DFT results

Crystal  Symmetry  System  Functional  Remark  Result
ε-FeSi-type NiSi  -  beryllium substituting for silicon, 25% Be doping  HSE06 hybrid DFT  -  density of states N(E) averaged over approximately E_F ± 0.4 eV 0.239 states/eV per atom
RuCu2Al6  P-3m1  (11-20) surface, 8.1 Å film  r2SCAN+SOC  -  density of states N(E) averaged over approximately E_F ± 0.2 eV 0.439 states/eV per atom
Zr8Au  No. 139  -  PET-MAD-S 1.6 (machine-learned potential)  doubtful: it relaxed to a cell whose proportions differ from the given one's by over 8%  E_form -0.10 eV/atom
MgAg2Cu  -  thin film exposing the (110) face, ~11 Å thick, outermost Ag replaced by Li  BEEF-vdW  -  work function 3.82 eV